Simulation summary

RPBE run on asymmetric (-5 -3 4)/(-3 2 1) boundary between θ-CuAl2 grains misoriented by 31° with carbon in interstitial boundary sites, site ranked 1 of 95 by stability with a machine-learned interatomic potential (1 = most stable), 0.91 solute atoms/nm² (remark: not checked against measurements) finished: segregation energy from its most stable site in bulk CuAl2 (negative if bound) = -0.71 eV